First-principles data

| Compound | Symmetry | Case | Functional | Distance from Be to its nearest atom (in the bulk, charge -1) [Å] | Löwdin charge of Be (in the bulk, charge -1) [e] |
|---|---|---|---|---|---|
| InP | F-43m | Be on In's site at the perfect screw dislocation, Burgers vector 1/2⟨110⟩, line along ⟨110⟩, core structure: glide set, reconstructed with a double period, one defect per 16.7 Å of line | r2SCAN meta-GGA | 2.26 | 1.37 |